Computed values

* S on one Si site 5.1 Å below the Si-terminated C49-TiSi2(021) surface, lattice parameters a < c < b: rev-vdW-DF2 (remark: the real surface would probably be partly covered by its own adatoms) vertical offset of S above the highest atoms of the clean substrate -5.06 Å, distance of S from the ideal lattice position 0.03 Å, S–Ti nearest-neighbour distance 2.59 Å, S–Si nearest-neighbour distance 2.61 Å, Bader net atomic charge Q(S) -1.04 e, maximum displacement of the host atoms 0.11 Å
* interstitial sulfur impurity just beneath the (100) face of palladium, most stable subsurface site within 2.15 Å of the surface, 1.6 S per nm²: rev-vdW-DF2 (remark: a host atom moved far off its site) vertical offset of S above the highest atoms of the clean substrate -0.86 Å, S–Pd nearest-neighbour distance 2.13 Å, Bader net atomic charge Q(S) -0.03 e